Simulation summary

crystal, symmetry, case, theory, remark, electron affinity χ [eV], experimental value
KAgBr₂, #164, "(101̄0) slab, slab thickness = 3.7 Å", PW91, -, 2.85, -
Sr2ZrTiO6, I4/m, "(100) surface, 5.7 Å film", PBEsol, -, 1.57, -
CrSiTe₃, #148, "ultrathin sheet, 2 layers thick", LDA, -, 4.76, -
CdI2-type HfS₂, -, "ultrathin sheet, 4 layers thick", LDA, -, 5.54, -
LiI, #225, "(110) slab, slab thickness = 6.4 Å", PBE, -, 2.34, LiI (Fm-3m): electron affinity = 1.4 eV
SnSi₃, #164, "(101̄0) slab, H-terminated 14.0 Å slab", HSE03, "doubtful: the step to a band edge, which was taken from another method's bands, may not hold here", 3.82, -
CuPt-type InGaAs₂, -, "(112̄0) slab, slab thickness = 4.2 Å", PBEsol, -, 3.66, -
Ba2SnPbO6, I4/m, "(100) surface, 8.9 Å film", PBEsol, -, 5.44, -
In₄GaP₃As₂, #160, "(112̄0) slab, slab thickness = 4.2 Å", PBE+D3, -, 3.62, -
SnSSe, P3m1, "sheet, 3 layers", PBE0@PBE, doubtful, 5.07, -
3C-SiC, #216, "(110) slab, H-terminated 6.2 Å slab", HSE06@PBE, -, 2.34, -
GeSb₂Te₄, #160, "ultrathin sheet, 1-layer slab", HSEsol, doubtful, 4.23, -
SnZrO₄, -, ultrathin sheet, r2SCAN, -, 5.10, -
ZrGeO₄, #12, "(100) slab, slab thickness = 16.9 Å", HSE06@PBE, -, 2.81, -
Sb₄SSeTe₄, #8, "ultrathin sheet, 1-layer slab", PBE+D3(BJ), doubtful, 4.69, -
wurtzite CdSe, #186, "(101̄0) slab, slab thickness = 11.2 Å", PBEsol, -, 4.54, "CdSe (hexagonal, P63mc): electron affinity = 4.95 eV"